Calculated properties

germanium diselenide in Fdd2
functional: GGA-PBE
formation energy from the elements: -0.3 eV per atom
lab value: GeSe2 (phase not stated): formation enthalpy = -0.322 eV/atom (single crystal, 298.15 K, mean of two discrepant calorimetric methods, uncertainty 12 kJ/mol, fluorine combustion)

Ag₂As₂S₃TeSe₂ in Cm
functional: GGA-PBEsol
formation energy from the elements: 0.0 eV per atom